{"compound": "amorphous SiO2 with 4.1 OH per nm²", "system": "band of the rock of SiH3 bonded to O (2 modes per cell) at the reacting site before the step O-H* + O-SiH3* → (O)2SiH2* + H2 (earlier: SiH3(NiPr2) binds at O-H and loses NiPr2 as HNiPr2), 1.5 nm² cell", "method": "r2SCAN+rVV10", "remark": "one small patch, and a learned potential made the glass; less sure, as it couples to atoms that were held", "proportion of the band due to the named motion [%]": 62}
{"compound": "β-Si3N4(0001) with NH2 and NH coverages of 6.0 and 6.0 nm⁻²", "system": "band of the scissor of NH2 bonded to Hf (mixed with the scissor of NH2 bonded to Hf and Si; 2 modes per cell) at the reacting site after the step N-HfCl(NH2)2* + NH3 → N-Hf(NH2)3* + HCl (earlier: HfCl4 binds at N-H and loses Cl as HCl, then NH3 replaces the grafted group's Cl with NH2, releasing HCl (twice)), computational cell 1.5 nm² in area", "method": "r2SCAN+rVV10", "remark": "the product may have lower forms", "proportion of the band due to the named motion [%]": 72}
{"compound": "Al2O3(0001) (α phase, bare surface)", "system": "band of the Si-O stretch of O bonded to three Al and Si (mixed with the symmetric Al-O stretch of O bonded to three Al and Si; one mode per cell) at the reacting site after the step SiMe3(NMe2) → SiMe3* + NMe2*, computational cell 1.4 nm² in area", "method": "r2SCAN+rVV10", "remark": "other bonds also changed, which the equation doesn't show; the product may have lower forms; less sure, as it couples to atoms that were held", "proportion of the band due to the named motion [%]": 44}
{"compound": "Cu(111) (clean)", "system": "band of the antisymmetric deformation of CH3 bonded to Si (mixed with the antisymmetric deformation of CH3 bonded to N; umbrella of CH3 bonded to N; 7 modes per cell) at the reacting site after the step SiMe3(NMe2) → SiMe3* + NMe2*, computational cell 0.9 nm² in area", "method": "r2SCAN+rVV10", "remark": "the product may have lower forms", "proportion of the band due to the named motion [%]": 75}
{"compound": "Ru(0001), with a quarter layer of O in hcp hollows (2×2)", "system": "band of the bend of CH bonded to two C and Ru (mixed with the C-C stretch of CH bonded to two C and Ru; the highest in wavenumber of 5 such; 3 modes per cell) at the reacting site after the step RuCp2 → C10H9Ru* + H* (RuCp2 dissociates at a C-H bond of a ring), 1.0 nm² cell", "method": "r2SCAN+rVV10", "remark": "the product may have lower forms", "proportion of the band due to the named motion [%]": 55}
{"compound": "Rh(111) (clean)", "system": "band of the skeletal bend at CH bonded to two C and Rh (mixed with the skeletal bend at Rh bonded to two C and 9 Rh; bend of CH bonded to two C and Rh; the highest in wavenumber of 3 such; one mode per cell) at the reacting site after the step RuCp2 → Ru(C5H5)* + C5H5*, computational cell 1.0 nm² in area", "method": "r2SCAN+rVV10", "remark": "the product may have lower forms", "proportion of the band due to the named motion [%]": 56}
{"compound": "(10-10) surface of AlN with one NH2 group bonded to each outermost aluminum and one hydrogen atom to each outermost nitrogen", "system": "band of the rock of NH2 bonded to Al (mixed with the Al-N stretch of NH2 bonded to Al; 4 modes per cell) at the reacting site after the step N-H* + N-Hf(NH2)3* → (N)2Hf(NH2)2* + NH3 (earlier: HfCl4 binds at N-H and loses Cl as HCl, then NH3 replaces the grafted group's Cl with NH2, releasing HCl (three times)), computational cell 0.9 nm² in area", "method": "r2SCAN+rVV10", "remark": "the product may have lower forms", "proportion of the band due to the named motion [%]": 34}
{"compound": "hydroxylated monoclinic HfO2(-111), with 2.3 terminal OH and 2.3 bridging OH per nm²", "system": "band of the torsion of OH bonded to Hf (mixed with the Hf-O stretch of OH bonded to Hf; one mode per cell) at the reacting site before the step O-H* + InMe3 → O-InMe2* + CH4, 1.3 nm² cell", "method": "r2SCAN+rVV10", "proportion of the band due to the named motion [%]": 62}
{"compound": "hexagonal La2O3(0001) hydroxylated to 10.0 OH groups per nm²", "system": "band of the La-O stretch of O bonded to Hf and three La (the higher in wavenumber of 2 such; one mode per cell) at the reacting site after the step O-H* + O-HfCl3* → (O)2HfCl2* + HCl (earlier: HfCl4 binds at O-H and loses Cl as HCl), computational cell 1.2 nm² in area", "method": "r2SCAN+rVV10", "remark": "one of several forms of this termination; the product may have lower forms; less sure, as it couples to atoms that were held", "proportion of the band due to the named motion [%]": 24}